Simulation summary

Ru diffusion along the coincidence interface between Cu (111) and the Ta-terminated (0001) face of WC-type TaN, domain-matched at 4:3 surface unit cells, 30° twist, TaN carrying strains of -0.6% and -0.6%
functional: DFT-r2SCAN
remark: this method missed its lab check; an idealized interface; may depend on the cell's width
energy barrier for migration along [-101] of the pair formed by Ru on a Cu site and a Cu vacancy: 1.15 eV
energy barrier for migration along [1-21] of the pair formed by Ru on a Cu site and a Cu vacancy: 1.15 eV

ceria (CeO2) (Fm-3m), Cu on Ce's site, in the growth that favours it most, with chemical potentials relative to the elements of -0.47 eV for Cu and -8.97 eV for Ce
functional: r2SCAN with HSE06 band edges
remark: not checked against measurements
E_form at the VBM (q = +4): -1.09 eV
E_form at the VBM (q = +2): 0.70 eV
E_form at the VBM (q = +1): 2.34 eV
E_form at the VBM (q = 0): 3.86 eV
E_form at the VBM (q = -1): 4.70 eV
formation energy with the Fermi level at midgap: 2.88 eV

Si_W with an adjacent S vacancy in freestanding single-layer 2H-WS2
functional: r2SCAN+rVV10
remark: not checked against measurements
formation energy when neutral (from diamond-structure Si, bcc W and α-S): 5.54 eV

interstitial O near the interface of Hf0.5Zr0.5O2/SiO2 on Si(001), 1.9 Å into the amorphous Hf0.5Zr0.5O2 from interface 2, the first interface of SiO2 with Hf0.5Zr0.5O2, bonded to 2 Hf + 1 O at charge 0, bonded to 2 Hf + 1 Zr at charge -2
functional: DFT-r2SCAN
remark: one site in one model; shallow levels aren't counted
equilibrium charge state for any Fermi level position in the Si gap: -2 e

substitutional nitrogen (N_O) near the interface in an amorphous HfO2-on-InGaZn4O7 stack, both layers amorphous, a-InGaZn4O7 side, 0.2 Å from interface 2, local coordination 2 Hf + 1 Zn
functional: TASK
remark: one site in one model; the glass itself may hold the carrier; the same calculation in HSE06 missed its lab check
E(+1/0) − EV, with EV of amorphous InGaZn4O7: 1.42 eV
E(0/-1) − EV, with EV of amorphous InGaZn4O7: 1.76 eV

Mg at the Σ3 (112)[1-10] symmetric tilt grain boundary in fcc Rh, substituting for Rh, 1.41 solute atoms per nm²
functional: PBEsol + Landauer transport
remark: the same calculation in r2SCAN missed its lab check on pure metals' clean boundaries; may not be converged
ΔRA relative to the clean boundary: 0.035 fΩ m²
area-specific resistance: 0.420 fΩ m²
average electron reflection coefficient: 49.1 %
Landauer conductance divided by cross-sectional area: 1.168 ×10¹⁵ S/m²

amorphous ternary oxide containing gallium and zinc in a mole ratio of 1 to 1, Zn atom (bonded to 4 O; 3.81 Å from the defect) at an O vacancy holding one H (charge -1; as H on metal; the missing O was bonded to 1 Ga and 2 Zn; nearest metals Zn at 1.5 Å, Zn at 2.1 Å, Ga at 2.7 Å, Ga at 2.9 Å and Ga at 3.4 Å)
functional: HSE06 on r2SCAN geometries
remark: such values missed their lab check; a learned potential made the glass; metals trap two of the electrons
⁶⁷Zn quadrupolar coupling constant C_Q: 34.6 MHz

beta-Ga2O3 (C2/m), Si on Ga's site next to Zn on Ga's site, charge 0, at a 4-fold site of Ga, C1 symmetry
functional: RPBE at r2SCAN's lattice
⟨d(Si–O)⟩ over 4 O neighbors of the defect Si: 1.656 Å

hydrogenated silicon-rich silicon nitride (SRN, a-SiN:H, H atomic fraction 13%) represented by Si52N56H16, reaction Si-H + H2 → Si-H + H2 of one molecule with one Si-H bond, representative 1.49 Å bond, attacked Si with 1 H, 1 N and 2 Si neighbours, leaving H with 1 Si neighbours
functional: transition-state theory on r2SCAN+rVV10
remark: not checked against measurements; the glass is a bond-switching model; other bonds change too; no tunnelling or back reaction
lg A at 900 °C (prefactor A in s⁻¹, incl. ZPVE contribution): 12.7

the gas-phase oxidative addition MoBr4 + H2O → MoH(OH)Br4
functional: PW6B95-D3(BJ)//ωB97X-D3(BJ)
remark: the same calculation in ωB97M-V missed its lab check on activation energies
Δ‡H at 298 K (triplet PES, referenced to separated reactants): 248.8 kJ mol⁻¹

Be-Sn codoped zincblende GaN with 8.33% and 8.33% of the cations replaced, respectively, σ = 0, single SQS configuration, Ga40Be4Sn4N48
functional: r2SCAN+rVV10
volume per cation: 22.57 Å3

cubic Al (Fm-3m), complex of off-centre F_Al with one N interstitial, 108-site cell, d(F–N) = 2.69 Å, 1 host neighbor in common, CN(F–Al) = 3, CN(N–Al) = 4
functional: RPBE on rescaled r2SCAN geometries
remark: not checked against measurements; may include binding to the vacancy beside F; the interaction reaches far, so further shells and periodic images may matter
E_bind (> 0 attractive, < 0 repulsive): 0.298 eV

a bilayer of SnSSe (S-Sn-Se from the bottom) on GaSe in AbbA BaC stacking, sites lettered from the bottom, anions in capitals, strained to a common lattice
functional: HSE06 on r2SCAN+rVV10 geometries
remark: not checked against measurements
valence-band maximum (VBM) energy referenced to the upper vacuum level, at a fraction 0.21 of the path from Γ to K: -5.988 eV
share of the VBM partial charge density in layer 1 from the bottom: 92 %
share of the VBM partial charge density in layer 2 from the bottom: 8 %
M-valley conduction band edge Ec relative to the vacuum level on the upper side: -4.912 eV
layer-projected weight of the conduction band minimum (CBM) on layer 1 from the bottom: 2 %
layer-projected weight of the conduction band minimum (CBM) on layer 2 from the bottom: 98 %

wurtzite ZnO(0001) thin-film capacitor with its top and bottom W(110) electrodes shorted together, 8 cation planes, bcc W electrodes pseudomorphically strained to the film, single domain
functional: r2SCAN+rVV10
remark: the same calculation in HSE06 missed its lab check; an interface reacted; sensitive to the k-mesh; a band edge is near the Fermi level in r2SCAN+rVV10, so carriers may spill into the film
electron SBH at the interface on the tail side of the polarization vector: -0.82 eV
Φn (P pointing toward the interface): -0.63 eV
p-type SBH (polarization away from the interface): 2.00 eV
Φp (P pointing toward the interface): 1.82 eV

excess oxygen atom in a-W2C, cell-averaged, most favourable site 50 % filled, coexisting with ideal triplet O2 gas
functional: PBEsol on rescaled r2SCAN geometries
remark: not checked against measurements; a most stable site has a host atom moved to another place, and a lower one may have been missed; a learned potential made the glass
log10 gas pressure (bar, 25 °C): -73.6
log10 gas pressure (bar, 100 °C): -56.8
log10 gas pressure (bar, 400 °C): -27.2

WC (P-6m2), Pt migration by the vacancy mechanism, on C's site, paired with a vacancy of C
functional: optB86b-vdW on r2SCAN geometries
remark: not checked against measurements; the host rearranges differently round the pair and the lone vacancy
solute–vacancy binding energy (positive = attractive): 1.14 eV